Computed values

Q: What does r2SCAN with HSE06 band edges give for the point defect Zr_Y in CuY3GeS7 (space group P63)?
A: The E(0/1+) - E_VBM is 2.07 eV, the E_CBM - E(0/1+) is 0.79 eV, the E(3-/0) - E_VBM is 2.45 eV and the E_CBM - E(3-/0) is 0.41 eV.

Task: estimate the HSE06 hybrid DFT result for the point defect Li_Al in AlLi5O4 (space group Pbca).
Answer: E(2-/1-) - E_VBM 2.56 eV and E_CBM - E(2-/1-) 4.07 eV

Q: What does r2SCAN with HSE06 band edges give for the point defect V_O in CaLi2GeO4 (space group I-42m) (remark: further charges may be stable)?
A: The E(1+/2+) - E_VBM is 2.14 eV, the E_CBM - E(1+/2+) is 4.03 eV, the E(0/1+) - E_VBM is 2.50 eV and the E_CBM - E(0/1+) is 3.68 eV.

Q: What does r2SCAN meta-GGA give for N_O-V_O in cubic Sc2O3 (remark: N_O–v_O(+6) may not be converged)?
A: The E(4+/6+) - E_VBM is -0.03 eV.

Task: estimate the r2SCAN with HSE06 band edges result for C on N's site in GaAl3N4 (space group Cm) (site 2a at 0.44 0 0.76).
Answer: E(1-/0) - E_VBM 1.67 eV and E_CBM - E(1-/0) 3.22 eV

Task: estimate the r2SCAN with HSE06 band edges result for the point defect N_O in double perovskite WMgBa2O6.
Answer: E(1-/0) - E_VBM 1.68 eV and E_CBM - E(1-/0) 2.64 eV

Q: What does DD-RSH-CAM give for the point defect Si_Al in AlCdSbS (space group R3m)?
A: The E(0/1+) - E_VBM is 1.23 eV and the E_CBM - E(0/1+) is 0.02 eV.

Q: What does HSE06 hybrid DFT give for the point defect V_Hf in HfS3 (space group P21/m)?
A: The E(2-/1-) - E_VBM is 1.39 eV and the E_CBM - E(2-/1-) is 0.58 eV.